Computed values

Task: estimate the DD-PBE0 on HSE06 geometries result for Be(i)–P(N) in wurtzite gallium nitride (space group P63mc, no. 186) (charge +1, spin 1/2, about Cs symmetry, nucleus: Ga with 4 N at 1.94 to 2.09 Å and 1 Be at 2.40 Å, 2.4 Å from the atom with the most spin, mean of 2 alike) (remark: this charge is never the stable one; the isotropic part lacks core polarization).
Answer: isotropic hf interaction constant a of ⁶⁹Ga 22.9 MHz and dipolar hyperfine coupling T(⁶⁹Ga) (A∥ = A_iso + 2T) 16.5 MHz

Q: What does r2SCAN on HSE06 geometries give for S(O)–S(O) in beta-gallium oxide (charge +1, spin 1/2, on the O site with 3 Ga at a mean 1.91 Å and the O site with 3 Ga at a mean 1.91 Å, about Ci symmetry, nucleus: Ga with 4 O at 1.83 to 1.86 Å, 4.77 Å from the atom with the most spin, mean of 2 alike) (remark: this charge is never the stable one; the isotropic part lacks core polarization; in a test radical the isotropic part was over 25% off the all-electron value)?
A: The isotropic hf interaction constant a of ⁶⁹Ga is 16.0 MHz and the dipolar hyperfine coupling T(⁶⁹Ga) (A∥ = A_iso + 2T) is 1.37 MHz.